Computed values

At the PBEsol ΔSCF on r2SCAN+rVV10 geometries level, a C atom (bonded to 3 H and O) of intact adsorbed MeOH on hydroxylated monoclinic HfO2(001), with 7.6 bridging OH per nm² (coverage 0.95 per nm²) (remark: its lab check passed, but had no case like this) shows a C 1s binding energy (referenced to the vacuum level of the adsorbate-free surface, calibrated to one measured line) of 292.02 eV. At the PBEsol ΔSCF on r2SCAN+rVV10 geometries level, a C atom (bonded to 3 H and C; one of 6 alike) of intact adsorbed Al(iPr)3 on α-cristobalite SiO<sub>2</sub>(101) with 4.9 Q³ silanols/nm² (θ = 0.61 nm⁻²) (remark: its lab check passed, but had no case like this) shows a C 1s binding energy (referenced to the vacuum level of the adsorbate-free surface, calibrated to one measured line) of 289.21 eV. At the HSE06 ΔSCF on r2SCAN+rVV10 geometries level, a C atom (in C7H10NZr; bonded to H, 2 C and Zr; one of 5 alike) of the adsorbed product of the step O-Zr(C5H5)(NMe2)2* → O-Zr(C5H5)(NMeCH2)* + HNMe2 (earlier: ZrCp(NMe2)3 binds at O-H and loses NMe2 as HNMe2) on OH-terminated m-ZrO<sub>2</sub>(-111) (4.5 bridging OH nm⁻²) (θ = 0.75 nm⁻²) (remark: its lab check passed, but had no case like this; the product may have lower forms) shows a C 1s binding energy (referenced to the vacuum level of the adsorbate-free surface, calibrated to one measured line) of 289.38 eV. At the HSE06 ΔSCF on r2SCAN+rVV10 geometries level, a C atom (bonded to 3 H and C; one of 9 alike) of intact adsorbed Ta(NtBu)(NEt2)3 on clean (100) surface of silicon with p(2×2) ordering of buckled dimers (θ = 0.42 nm⁻²) (remark: its lab check passed, but had no case like this; at best metastable, as a reacted form is lower) shows a C 1s binding energy (referenced to the vacuum level of the adsorbate-free surface, calibrated to one measured line) of 290.25 eV. At the HSE06 ΔSCF on r2SCAN+rVV10 geometries level, a C atom (bonded to H and 2 C, and to Si of the surface) of intact adsorbed hexafluoroacetylacetone (enol) on β-Si<sub>3</sub>N<sub>4</sub> (0001) surface without adsorbates (θ = 0.67 nm⁻²) (remark: its lab check passed, but had no case like this; the surface is metastable, as it has a lower form; at best metastable, as a reacted form is lower) shows a C 1s binding energy (referenced to the vacuum level of the adsorbate-free surface, calibrated to one measured line) of 290.90 eV. According to HSE06 ΔSCF on r2SCAN+rVV10 geometries, a C atom (in a molecule with no bond to the surface; bonded to 3 H and C; one of 2 alike) of intact adsorbed Ru(EtCp)2 on hydroxylated α-Al<sub>2</sub>O<sub>3</sub>(0001) termination with 15.3 μ-OH/nm² (θ = 0.73 nm⁻²) (remark: its lab check passed, but had no case like this) has a C 1s binding energy (referenced to the vacuum level of the adsorbate-free surface, calibrated to one measured line) of 289.32 eV.